DFT-r2SCAN predicts that Zr₂Pt₉Ga [P4/mmm] has a shear modulus of 91.5 GPa, a Young's modulus of 243 GPa, a Poisson ratio of 0.33, a density of 17.5 g/cm³, a hydrostatic bulk modulus of 238 GPa and a universal anisotropy index of 0.38.

DFT-r2SCAN predicts that Li4AgGaAl2 [P-4m2] has an interband ε2 (3 eV) of 20 and an interband ε2 (5 eV) of 4.2.

DFT-r2SCAN gives YScRhIr [F-43m] a calculated band gap with spin-orbit coupling of 0.00 eV.

r2SCAN+U+rVV10 gives K₃Cr₂Br₉ [P6₃/m] a nearest neighbours (Cr–Br) of 2.45 Å and a nearest neighbours (K–Br) of 3.38 Å.

DFT-r2SCAN gives TaVWMo3 [P21/m] a plasma frequency of 6.45 eV, a rms Fermi velocity of 7.06 ×10⁵ m/s, a resistivity times mean free path of 8.95 ×10⁻¹⁶ Ω m², a lowest plasma frequency of 6.15 eV, a highest plasma frequency of 6.99 eV and a resistivity times mean free path along best axis of 7.69 ×10⁻¹⁶ Ω m².

r2SCAN+rVV10 predicts that Ba₆AsS₄ [Cmcm] has an elastic constant (C11) of 70.5 GPa, an elastic constant (C12) of 28.0 GPa, an elastic constant (C13) of 20.3 GPa, an elastic constant (C22) of 56.3 GPa, an elastic constant (C23) of 25.2 GPa and an elastic constant (C33) of 57.9 GPa.

DFT-r2SCAN gives Ni₂Pt₆Sn [C2/m] a mean Bader basin volume (Ni) of 10.4 Å³, a mean Bader basin volume (Pt) of 16.6 Å³ and a mean Bader basin volume (Sn) of 13.4 Å³.

DFT-r2SCAN gives NbPt₃ [Pmmn] a plasma frequency of 3.74 eV, a rms Fermi velocity of 3.82 ×10⁵ m/s, a resistivity times mean free path of 15.2 ×10⁻¹⁶ Ω m², a lowest plasma frequency of 2.77 eV, a highest plasma frequency of 4.17 eV and a resistivity times mean free path along best axis of 12.0 ×10⁻¹⁶ Ω m².